## trigonal Pt2ZnGe2(11-20) (P-3m1, trigonal), slab thickness = 8.6 Å
r2SCAN+SOC results
near-Fermi-level density of states (DOS, window half-width ≈ 0.2 eV): 0.261 states/eV per atom

## triclinic CaSn2S5(110) (P-1, triclinic), slab thickness = 7.7 Å
r²SCAN results
ionisation energy: 6.51 eV

## tetragonal TiTaCo2Al4 (P4mm, tetragonal), Co_Al^× (next to 4 Co and 4 Ta), 32-atom cell, μ_i = μ_i(pure element)
GGA-PBEsol results
ΔE_f: 0.71 eV

## monoclinic Ba4PbAt4(001) (C2/m, monoclinic), slab thickness = 10.6 Å
GGA-PBEsol results
surface energy per unit area: 0.10 J m⁻²

## Ag2AlAsS4 (P1), Ge substituting for As, 1 in 4
GGA-PBEsol results
remark: doubtful: the moment doesn't fit the electron count, so bands are partly filled on this k-mesh
total magnetization of the cell: 0.889 Bohr magnetons
maximum local spin moment: 0.141 Bohr magnetons

## La5Tl3 (C2/c), neutral Tl interstitial, 32-atom cell
GGA-PBEsol results
largest displacement of a host atom: 1.157 Å

## Ti4C3N (Pm-3m), S substituting for N, 1 in 4
SCAN results
near-Fermi-level density of states (DOS, window half-width ≈ 0.4 eV): 0.253 states/eV per atom

## monoclinic InTeS(001) (P2_1/c, monoclinic), slab thickness = 13.2 Å
PBEsol+D3(BJ) results
calculated band gap: 0.34 eV

## chalcopyrite ZGP (I-42d, tetragonal), Se_Ge, with 6.25% selenium
GW (G0W0 from PBEsol) results
calculated largest eigenvalue gap in the neighborhood of the Fermi level: 0.944 eV
calculated energy of the lowest unoccupied state relative to the highest occupied state: 0.944 eV
expt.: undoped ZnGeP2 (I-42d): band gap = 2.2 eV

## monoclinic Rh3IrGe4 (Pm, monoclinic), Ir_i^×, periodic cell with 32 atoms
GGA-PBEsol results
near-Fermi-level density of states (DOS, window half-width ≈ 0.4 eV): 0.403 states/eV per atom

## triclinic HSbS2 (P-1, triclinic), Sb_S^× (next to 1 H), periodic cell with 32 atoms
r2SCAN+D3(BJ) results
average outward displacement of the defect's nearest neighbors: 0.284 Å
largest displacement of a host atom: 0.346 Å

## tetragonal YSc2Ir3(110) (P4/mmm, tetragonal), slab thickness = 6.8 Å
GGA-PBEsol results
remark: doubtful
near-Fermi-level density of states (DOS, window half-width ≈ 0.2 eV): 0.632 states/eV per atom

## monoclinic scandium sesquisulfide(010) (C2/c, monoclinic), slab thickness = 5.4 Å
GGA-PBEsol results
ionisation energy: 5.55 eV

## orthorhombic Mo3VS4Te4 (Imm2, orthorhombic), Va_Mo^× (4-fold site), periodic cell with 24 atoms
r2SCAN+SOC results
near-Fermi-level density of states (DOS, window half-width ≈ 0.4 eV): 0.322 states/eV per atom

## tetragonal Pt3AgGa2 (P4/mmm, tetragonal)
PET-MAD-S 1.6 (machine-learned potential) results
mean atomic volume: 15.2 Å^3/atom

## monoclinic Ti2Pt3Zn(100) (C2/m, monoclinic), slab thickness = 8.2 Å
DFT-LDA results
near-Fermi-level density of states (DOS, window half-width ≈ 0.2 eV): 0.837 states/eV per atom
DOS spin polarization near E_F: 1.70 %
maximum local spin moment: 0.068 Bohr magnetons